DFT results

R-3m Ti5Al2C3(0001) on P4/nmm SnO(001) by r2SCAN+rVV10 (remark: this method failed a lab check: work of separation) → work of separation 1.93 J m⁻²
cubic Ar(110)/cubic ZnS(110) junction by r2SCAN+rVV10 → work of separation 0.176 J m⁻², closest atomic contact across the interface 3.21 Å, potential step due to the interface dipole -0.416 eV
Na(110)–La₂SiO₅(1̄01) interface by r2SCAN+rVV10 (remark: this method failed a lab check: a work of adhesion's change between two substrates) → work of separation 0.540 J m⁻², adhesion energy Wad (capped at twice the metal's surface energy) 0.526 J m⁻², contact angle 0 deg
cubic RuS₂(100)/rhombohedral Cs₂O(101̄4) junction by r2SCAN+rVV10 → work of separation 0.475 J m⁻², closest atomic contact across the interface 3.38 Å, potential step due to the interface dipole 2.34 eV
P63/mmc Pt2B(0001) on Fm-3m Li3Sb(111) by r2SCAN+rVV10 (remark: this method failed a lab check: work of separation) → work of separation 1.96 J m⁻²
Rh(111)–MgCO₃(101̄4) interface by r2SCAN+rVV10 (remark: this method failed a lab check: a work of adhesion's change between two substrates) → work of separation 0.660 J m⁻², adhesion energy Wad (capped at twice the metal's surface energy) 0.665 J m⁻², contact angle 139 deg
cubic Na₂Se(111)/cubic CdS(110) junction by r2SCAN+rVV10 → work of separation 0.430 J m⁻², closest atomic contact across the interface 2.62 Å, potential step due to the interface dipole -2.02 eV
rhombohedral GaBO₃(101̄1)/P-AuBr(001) junction by r2SCAN+rVV10 → work of separation 0.241 J m⁻², closest atomic contact across the interface 2.89 Å, potential step due to the interface dipole 0.432 eV